DFT results

DFT (PBEsol) predicts that La2ZnAgGe2 [P-6m2] has a bulk elastic modulus of 74 GPa. SevenNet-l3i5 (machine-learned potential) predicts that SrAu4ZnIn [I-4m2] (remark: without LO-TO splitting) has a highest phonon wavenumber at q = 0 (without LO–TO splitting) of 186 cm⁻¹.